chalcopyrite AgGaS2 [I-42d] by AM05 => calculated widest gap near the Fermi level 1.126 eV, calculated gap between filled and empty levels 1.126 eV; vs experimental value: band gap = 2.75 eV (298 K)
AgTl2I3 [No. 148], point defect Te_I (1-fold site), site fraction 1/18 by hybrid DFT (HSE06) => calculated widest gap near the Fermi level 2.333 eV, calculated gap between filled and empty levels 0.000 eV, net spin moment of the cell 1 μB, largest spin moment on one atom 0.434 μB
La2W2O9 [P-1], Pb substituting for La (site 2 of 2), 1 in 4 by WC => calculated widest gap near the Fermi level 2.287 eV, calculated gap between filled and empty levels 0.000 eV
CuC4N2H4Cl2, two-dimensional crystal by HSEsol => calculated widest gap near the Fermi level 2.872 eV, calculated gap between filled and empty levels 2.872 eV, largest spin moment on one atom 0.676 μB
Cd4Hg2Se5Te [No. 8], point defect V_Se× (site 3 of 5), 36-atom host supercell by hybrid DFT (HSE06) => calculated widest gap near the Fermi level 1.083 eV, calculated gap between filled and empty levels 1.083 eV
hexagonal gadolinium indate, point defect Ga_In, site fraction 1/6 by M06-SX => calculated widest gap near the Fermi level 3.761 eV, calculated gap between filled and empty levels 3.761 eV, net spin moment of the cell 42 μB, largest spin moment on one atom 6.889 μB
YScIn2N4 [No. 11] by r2SCAN0 => calculated widest gap near the Fermi level 3.212 eV, calculated gap between filled and empty levels 3.212 eV
MgCd5S6 [No. 146] by PBEsol+D3(BJ) => calculated widest gap near the Fermi level 1.331 eV, calculated gap between filled and empty levels 1.331 eV
BaSrHgSn [No. 216] by hybrid DFT (HSE06) => calculated widest gap near the Fermi level 0.471 eV, calculated gap between filled and empty levels 0.471 eV
CaY2ZrO6 [No. 146], point defect La_Y (site 2 of 2), site fraction 1/8 by RS-DDH => calculated widest gap near the Fermi level 6.942 eV, calculated gap between filled and empty levels 6.942 eV
BaSe2S [No. 113], point defect Ca_Ba, site fraction 1/8 by hybrid DFT (HSE06) => calculated widest gap near the Fermi level 1.990 eV, calculated gap between filled and empty levels 1.990 eV
As2SSe2 [No. 12], point defect Sb_Se (3-fold site), site fraction 1/12 by r2SCAN+rVV10 => calculated widest gap near the Fermi level 0.610 eV, calculated gap between filled and empty levels 0.000 eV; vs experimental value: undoped As2SSe2 (amorphous): optical gap = 1.62 eV (298 K, photon energy where absorption coefficient is about 8 cm-1, optical transmission)
Cd4GaP7 [P1], far pair by HISS => calculated widest gap near the Fermi level 0.571 eV, calculated gap between filled and empty levels 0.571 eV
ZnSnSb2 [I-42d], Li substituting for Zn, 1 in 8 by hybrid DFT (HSE06) => calculated widest gap near the Fermi level 0.549 eV, calculated gap between filled and empty levels 0.000 eV; vs experimental value: undoped ZnSnSb2 (chalcopyrite, I-42d): band gap = 0.4 eV (298 K)
NaBaIrH6 [No. 216] by r2SCANh => calculated widest gap near the Fermi level 4.326 eV, calculated gap between filled and empty levels 4.326 eV
Li2MnSnSe4 [No. 82], point defect V_Sn×, 32-atom host supercell by DD-r2SCANH => calculated widest gap near the Fermi level 0.893 eV, calculated gap between filled and empty levels 0.745 eV, net spin moment of the cell 0.000 μB, largest spin moment on one atom 4.319 μB; vs experimental value: undoped Li2MnSnSe4 (orthorhombic): band gap = 2.03 eV